Q: What does transition-state theory on ωB97M-V//r2SCAN+rVV10 give for the reaction O-H* + Si2Cl6 → O-SiCl3* + SiHCl3 on amorphous SiO$_2$ with 4.1 OH/nm² (1.45 nm² cell, gas at 10 Pa) (remark: r2SCAN+rVV10 missed its lab check on sticking probabilities; a lower path may exist; one patch of a glass that a learned potential made; the slab has a lower form; with estimated vibrations)?
A: The log10 of the net rate per site in s⁻¹, ignoring competing reactions (150 °C) is -13.6, the log10 of the net rate per site in s⁻¹, ignoring competing reactions (250 °C) is -11.3, the log10 of the net rate per site in s⁻¹, ignoring competing reactions (350 °C) is -9.8 and the log10 of the net rate per site in s⁻¹, ignoring competing reactions (450 °C) is -8.6.